Computed values

Task: estimate the r²SCAN result for a manganese interstitial in rutile GeO2 in P4_2/mnm, tetragonal (remark: this charge state isn't settled).
Answer: nearest-neighbor Mn-O distance (charge state +2) 1.90 Å